Calculated properties

With optB88-vdW, we obtain for MoZr<sub>2</sub>HfN<sub>4</sub> (No. 8) a mean atomic volume of 11.9 Å^3/atom. Calculations on a nanosheet of BiSbSe<sub>2</sub>Te with hybrid DFT (HSE06) yield a calculated VBM–CBM gap of 1.30 eV. With SCAN, we obtain for a nanosheet of TaSe<sub>2</sub> (bilayer, one layer rotated by 180°, Se directly above Se) an average DOS within approximately ±0.2 eV of the Fermi level of 0.772 states/eV per atom. Calculations on a nanosheet of WSSe (bilayer, parallel stacking, S over Se) with DFT (LDA) (remark: doubtful) yield a CBM depth below vacuum of 3.55 eV.